DFT results

We ran MACE-MPA-0 (machine-learned potential) on Rb₆GaAlO₆ [Cm] ((001) in-plane biaxial strain of -2.4%) and found that its atomic volume is 20.3 A^3/atom.